## rock-salt HfC in Fm-3m
LDA results
formation energy from the elements: -1.0 eV atom⁻¹
lab value: formation enthalpy -230.3 kJ/mol (B1, 298 K)

## Li6O2ClBr in No. 123
PBE+D3(BJ) results
remark: doubtful: it includes the strain energy of another functional's geometry
formation energy from the elements: -1.9 eV atom⁻¹

## Ga4PAsSb2 in No. 156
PBEsol results
formation energy from the elements: -0.2 eV atom⁻¹

## Ta4RuS8 in No. 164
LDA results
remark: doubtful: it includes the strain energy of another functional's geometry
formation energy from the elements: -1.1 eV atom⁻¹

## AuZn2Ge2 in Ccc2
PBEsol+D3(BJ) results
remark: doubtful: it includes the strain energy of another functional's geometry
formation energy from the elements: 0.1 eV atom⁻¹

## Bi3FeAl2O9 in No. 123
PBE results
formation energy from the elements: -1.7 eV atom⁻¹

## K2TaNbO6 in No. 123
SevenNet-0 (machine-learned potential) results
formation energy from the elements: -2.6 eV atom⁻¹

## Li2BaMgP2O8 in No. 164
SevenNet-0+D3(BJ) (machine-learned potential) results
formation energy from the elements: -2.7 eV atom⁻¹